Calculated properties

compound; symmetry; system; method; remark; result
Ga7AlAs8; F-43m; K on Al's site, an ordered alloy; HSE06; -; "highest stable defect charge state 0.00 e; minimum stable charge state -2 e"
the reaction HfHCpN* → HfCpN* + H* on Hf/N-terminated HfN(100); -; -; harmonic transition-state theory on r2SCAN+rVV10//rev-vdW-DF2; the same calculation in rev-vdW-DF2 missed its lab check on barriers; "base-10 logarithm of the forward reaction rate constant in s⁻¹ at 200 °C 0.6; base-10 logarithm of the forward reaction rate constant in s⁻¹ at 300 °C 2.8; base-10 logarithm of the forward reaction rate constant in s⁻¹ at 400 °C 4.4; log10 of the reverse reaction rate per site in s⁻¹ at unit coverages and 300 °C 9.0"
N-containing (101) twin boundary of NiSi (structure type MnP, N in interstitial positions); -; 0.99 solute atoms per nm²; r2SCAN + Landauer transport; "this method missed its lab check on pure metals' clean boundaries; a lower structure may exist; may not be converged"; "increase in resistance-area product over the clean boundary 0.7 fΩ m²; area-normalized resistance 2.38 fΩ m²"
Ru(EtCp)2 adsorbed on bare Si0.5Ge0.5(100), with buckled dimers (p(2×2)); -; coverage 0.82 per nm², intact; r2SCAN+rVV10; "partly dissociated, with a bond stretched by over 18%; one random arrangement of the alloy"; "shortest interfacial Ru-Si bond, adsorbate Ru to substrate Si 2.45 Å; largest-magnitude change in Ru-C bond length on adsorption (signed) 2.428 Å; largest-magnitude change in C-H bond length on adsorption (signed) 0.071 Å"
ZnTe (space group F-43m) doped with Cu to 1.1×10²¹ cm⁻³ (6.25% substitution of Zn); -; periodic array of neutral dopants, at the undoped r2SCAN+rVV10 lattice, no spin-orbit coupling; LAK on r2SCAN geometries; not checked against measurements; rms hole–impurity matrix element times supercell volume at momentum transfer 0.73 Å⁻¹, 0.23 eV from the band edge 130 eV Å³
AlSc; Pm-3m; Ca_Al, rich limits set by the pure elements or spontaneous vacancies, ignoring other compounds; RPBE on r2SCAN geometries; not checked against measurements; "solution energy of Ca under Sc-rich conditions, relative to bulk Ca 1.19 eV; solution energy of Ca under Al-rich conditions, relative to bulk Ca 2.06 eV"
unsupported 6-cation-layer (001) slab cleaved from ferroelectric o-Hf0.5Zr0.5O2 (Pca21); -; polar axis c, Hf and Zr in alternate planes, 1×2 cell, with 2 × (OH⁻ added on the positive face and H⁺ added on the negative face), doped with 2 Sm for Hf and 1 O vacancy per 53 Å² cell, dopants in the outermost cation layer at the polarization's positive face; r2SCAN+rVV10; "this method missed its lab check; includes a lasting rearrangement of the host; the doped film is only metastable with the dopants in the middle; includes a rearrangement of a face with the dopants in the middle"; ΔE_seg from the slab center, negative if favorable -0.495 eV per Sm
GaAs; -; Rh_Ga, net spin 0 μB at charge +2 and 1 μB at charge +1; DD-r2SCAN + one-dimensional multiphonon theory with HSE06 coupling; such values missed their lab check badly, and real capture can be far faster; direct multiphonon-emission cross section for valence-band hole capture at 300 K, q = +1 6.1e-16 cm²